* Li2RhGaO4 in P-3m1: PBE atomic volume 12 Å^3/atom
* HfVO4 in Cmmm: PBE magnetic moment per atom 0.2 Bohr magnetons per atom
* MnCoNi6 in P4/mmm: PBE density of states within about 0.2 eV of the Fermi energy 1.133 states/eV per atom, spin polarisation near the Fermi level -59.85 %, highest spin magnetic moment among all atomic sites 3.205 Bohr magnetons
* Mg2Cr3O8 in P63mc: r2SCAN calculated E_CBM − E_VBM over the mesh k-points only (may exceed the true E_g, taken as 0 if below 0.1 eV) 0.33 eV
* Al5Sb3As2 in I-4m2: PET-MAD-S 1.6 (machine-learned potential) lowest ω_opt(Γ) (< 0 if imaginary) 57.05 cm⁻¹
* VAlO3 in R32, under biaxial strain of +1% in the (0001) plane: PBEsol ε_zz (z normal to the (0001) plane) -0.848 %
* Na2PtVO4 in C2/m: PBE average nearest-neighbor distance at the 6-coordinate Pt site 2.672 Å
* MgZnSi2O6 in Cm, biaxially strained by +1.5% in the (100) plane, cell otherwise fixed: LDA calculated band gap E_g 3.7 eV
* CuGa5S8 in P-42m: PBEsol (remark: without LO-TO splitting) ω_max(Γ) 395 cm⁻¹
* paraelectric hexagonal yttrium manganate: LDA magnetic moment per atom 0.8 Bohr magnetons per atom; vs measured: YMnO3 (hexagonal, P63cm): saturation moment per atom = 0.04 μB (in a saturating field, average per Mn over oxygen-deficient strained film on Al2O3 with coexisting ferromagnetic and antiferromagnetic regions, SQUID magnetometry)
* Fe6Co5Ni in Pmmm, -0.8% uniaxial strain along [010]: PBE atomic volume 12 Å^3/atom
* SrNiOS in Pmmm: r2SCAN density of states within about 0.2 eV of the Fermi energy 0.286 states/eV per atom, mean Fermi speed 4.229 10⁵ m/s
* BeAl in P-6m2: rev-vdW-DF2 density of states within about 0.2 eV of the Fermi energy 0.392 states/eV per atom, mean Fermi speed 11.36 10⁵ m/s
* GeSi5N8 in Pm, under biaxial strain of -3% in the (001) plane: PBE longest Si–neighbour distance in the first coordination sphere 1.762 Å, ε_zz (z normal to the (001) plane) 2.135 %
* Rh2Co4Ni in Imm2, under biaxial strain of -1.6% in the (100) plane: PBE lattice constant a 2.625 Å, lattice parameter b 3.533 Å, unit cell dimension c 17.72 Å, crystallographic density D_x 10.11 g/cc, average nearest-neighbor distance 2.430 Å, shortest Ni nearest-neighbour distance 2.408 Å
* Sn3ZnO4, nanosheet: revPBE+D3(BJ) (remark: doubtful) E_vac − E_CBM 2.6 eV